First-principles data

Q: What does r2SCAN+rVV10 give for HfCl4 adsorbed on a full inhibitor layer of benzenethiol (bound by PhSH → C6H5S* + ½ H2; 2.0 per nm²), less one molecule per cell, on clean W(110) surface (lateral cell area: 1.48 nm²)?
A: The shortest distance from the molecule's Cl to the surface's W is 2.57 Å, the shortest distance from the molecule's Hf to the surface's W is 2.79 Å, the height of the precursor Hf atom above the topmost heavy atom of the undisturbed layer is 0.2 Å and the net Bader charge of the adsorbed molecule is -0.84 e.